Formula, Space group, System, Theory, Remark, Surface energy [J/m^2]
cubic Co3Si, Fm-3m, (311)-oriented surface, DFT-r2SCAN, -, 2.44
monoclinic BeCd2MgS4, Pc, (010)-oriented surface, DFT-r2SCAN, -, 0.44
hexagonal MgLiSb, P63mc, (0001)-oriented surface, r2SCAN+rVV10, may be polar, 0.64
In2GaAlAs4, I-4, (102) surface, DFT-r2SCAN, -, 0.67
orthorhombic Ti2HfO, Cmmm, (100)-oriented surface, DFT-r2SCAN, -, 2.01
orthorhombic AuCaH, Cmcm, (041)-oriented surface, DFT-r2SCAN, -, 0.58
triclinic BeMn11MgCa5P12, P1, (100)-oriented surface, DFT-r2SCAN, -, 1.02
monoclinic Al2CrC2, C2, (30-1)-oriented surface, DFT-r2SCAN, -, 1.72